First-principles data

Crystal; Symmetry; Functional; Remark; Mean distance from the Hg site to its 2 nearest neighbours [Å]
HgCoS2; R-3m; DFT (PBEsol); doubtful; 2.577